| Crystal | Space group | System | Functional | Remark | Result |
|---|---|---|---|---|---|
| N substituting for O at the head-to-tail 90° (101) domain wall in tetragonal PbTiO3 | - | q = -1, defect at (x, y, z) = (0.5, 0, 0.5) in the nonpolar parent cell, 1 defect/89 Å² of DW | PBEsol on r2SCAN+rVV10 geometries | not checked against measurements; the periodic cell distorts the wall's potential step; uncorrected for its images' field, which can attract the wall | binding energy to the wall (positive if they attract) 0.048 eV; size of its energy difference between the two domains 0.000 eV |
| clean Re(0001) | - | ordered monolayer of the carboxylic acid C19H38O2 (R-COOH → RCOO* + ½ H2, R = octadecyl), 1-molecule cell, 3.81 molecules/nm² | r2SCAN+rVV10 on rev-vdW-DF2 geometries | this kind of calculation missed its lab check; such changes were mostly too negative | change in work function on coating -1.83 eV |
| polar o-ZrO2 co-doped on the cation sublattice with Ba (6.25%) and Ta (12.5%) | - | unstressed, disorder represented by a single Zr26Ta4Ba2O64 quasirandom cell | r2SCAN | not checked against measurements | lattice constant a 5.326 Å; lattice constant b 5.112 Å; lattice constant c 5.121 Å |
| α-tellurium(IV) oxide | P41212 | Ba dopant on a Te site | r2SCAN | - | Bader charge of the Ba atom (defect charge 0) 1.65 e; Bader charge of the Ba atom (defect charge -2) 1.62 e |
| bixbyite indium sesquioxide | Ia-3 | interstitial Na atom, +1 charge state, 1 × 10²⁰ defects per cm³, excluding phonon scattering by free carriers | HSE06 (partly with r2SCAN force constants) + T-matrix and Boltzmann transport | the same calculation in r2SCAN missed its lab check on dopants that give free carriers; the defect's scattering is probably a little low | mean phonon-defect scattering rate (0.5 THz) 0.014 ns⁻¹; mean phonon-defect scattering rate (1 THz) 0.26 ns⁻¹; mean phonon-defect scattering rate (1.5 THz) 1.7 ns⁻¹; mean phonon-defect scattering rate (2 THz) 6.8 ns⁻¹; mean phonon-defect scattering rate (3 THz) 62 ns⁻¹; mean phonon-defect scattering rate (4 THz) 71 ns⁻¹ |
| unbroken Si-O bond near the interface between amorphous SiO2 and β-Ga2O3(-201) | - | 1.7 Å into the amorphous SiO2 from interface 1, total charge 0, reaction: Si-O + HF → Si-F + H-O | r2SCAN | one path at one site in one model; the bonds that change differ from those named; an end point may not be fully relaxed; not checked against measurements | energy of the final state relative to the neutral site alone and HF in the gas -1.14 eV |
| CH3OH* → CH3O* + H* on Mo(110) precovered with 5.3 Cl/nm² | - | surface cell area 1.12 nm² | r2SCAN+rVV10//rev-vdW-DF2 | not checked against measurements | reaction energy (each species adsorbed separately) -1.38 eV |
| a-Ga-Zn-O (cation ratio Ga:Zn = 1:5) | - | O atom (bonded to 1 Ga and 3 Zn; 3.73 Å from the defect) at an O vacancy with one H 2.6 Å away (charge -1; as H on metal; the missing O was bonded to 1 Ga and 2 Zn; the metals nearest to the vacant site are Zn at 1.4 Å, Zn at 1.5 Å, Zn at 1.8 Å, Ga at 2.5 Å and Zn at 2.9 Å) | HSE06 on r2SCAN geometries | such values missed their lab check; a learned potential made the glass; it may ionize in a larger cell; metals trap two of the electrons, and in HSE06 such forms are almost never as stable as charge +1 | quadrupole coupling C_Q of ¹⁷O 3.13 MHz |